Computed values

## PtAu₅ [No. 65]
DFT-PBEsol results
volume per atom: 16.6 Å³ per atom

## RuTeF [No. 156]
r2SCAN+rVV10 results
volume per atom: 18.4 Å³ per atom